Simulation summary

clean Si(100)-p(2×2) surface with asymmetric dimers, P atom (bonded to 2 Si of the surface) of reacted PCl3 (split into P (on Si) and 3 × Cl (on Si)), at a coverage of 0.85/nm²; r²SCAN ΔSCF on r²SCAN+rVV10 geometries (remark: not checked against measurements; other products may be lower); P 2p3/2 core-level shift with respect to P bound to 3 Cl atoms in gaseous PCl3 -6.82 eV; P 2p3/2 initial-state shift vs. P bound to 3 Cl in PCl3(g) -3.51 eV; final-state term of ΔBE(P 2p3/2) vs. gas-phase PCl3 (reference P bonded to 3 Cl) -3.31 eV